Calculated properties

We ran transition-state theory on ωB97M-V//r²SCAN+rVV10 on the reaction Mo(cht)(CO)3 → Mo(cht)(CO)2* + CO (Mo(cht)(CO)3 = tricarbonyl(cycloheptatriene)molybdenum) at a full inhibitor layer of (dimethylamino)trimethylsilane (bound by SiMe3(NMe2) + H* → SiC3H9* + C2H7N; 2.7 per nm²), less one molecule per cell, on a-Al2O3 (7.2 OH/nm²) (1.11 nm² slab cell, gas phase at 10 Pa) (remark: not checked against measurements; an unconfirmed saddle; one patch of a glass that a learned potential made; the slab has a lower form; with estimated vibrations) and found that its log10 of the net rate per site in s⁻¹ at 150 °C, ignoring competing reactions is -8.5, its log10 of the net rate per site in s⁻¹ at 250 °C, ignoring competing reactions is -7.4 and its log10 of the net rate per site in s⁻¹ at 350 °C, ignoring competing reactions is -6.7.
When the reaction RuCpEt(CO)2 → C9H9O2Ru* + H* (by C-H scission; RuCpEt(CO)2 = dicarbonyl(cyclopentadienyl)(ethyl)ruthenium) on Pt(111) (clean surface) (1.07 nm² slab cell, gas phase at 10 Pa) is calculated with transition-state theory on rev-vdW-DF2//r²SCAN+rVV10 (remark: this method missed its lab check on sticking probabilities; assumes that the H is carried off; its electronic state is in doubt; with estimated vibrations), the log10 of the net rate per site in s⁻¹ at 150 °C, ignoring competing reactions is 4.2, the log10 of the net rate per site in s⁻¹ at 250 °C, ignoring competing reactions is 4.2, the log10 of the net rate per site in s⁻¹ at 350 °C, ignoring competing reactions is 4.1 and the log10 of the net rate per site in s⁻¹ at 450 °C, ignoring competing reactions is 4.1.